Simulation summary

## wurtzite GaN, (Zn$_{Ga}$–Li$_{Ga}$) defect complex, charge -1, spin 1, about Cs symmetry, nucleus: N with 3 Ga at 1.91 to 1.92 Å and 1 Zn at 2.03 Å, 5.32 Å from the atom with the most spin
r2SCAN on HSE06 geometries results
quadrupole coupling eQVzz/h of ¹⁴N: -0.33 MHz
net spin on the atom (in its Voronoi cell): 0.095 electrons

## bare C54-TiSi2(001), F atom (in F4Ta; bonded to Ta, and to Ti of the surface; one of 2 alike) of reacted TaF5 (split into F4Ta (on Si and Ti) and F (on Ti)), coverage 0.64 per nm²
PBEsol ΔSCF on r2SCAN+rVV10 geometries results
remark: its lab check passed, but had no case like this; the thin slab distorts; the surface is metastable, as it has a lower form; other products may be lower
core-level F 1s binding energy (from the Fermi level, calibrated to one measured line): 685.25 eV